Crystal & Space group & Case & Method & Remark & Result \\
\hline
WMoS2Te2 & - & two-dimensional crystal, +2.4% biaxial strain in its plane & HSE06@PBE & - & theoretical bandgap 1.4 eV \\
monoclinic GaAl3N4 & #12 & -1% biaxial strain in the (001) plane & SevenNet-0+D3(BJ) (machine-learned potential) & - & average volume per atom 10 Å³/atom \\
trigonal VSn3S4Se4 & #164 & - & DFT-LDA & doubtful: it includes the strain energy of another functional's geometry & enthalpy of formation -0.5 eV atom⁻¹ \\
monoclinic TaNbN2 & #6 & +1% biaxial strain in the (001) plane & GGA-PBE & - & d_max from Ta to its first coordination shell 2.258 Å; strain perpendicular to the (001) plane -0.565 % \\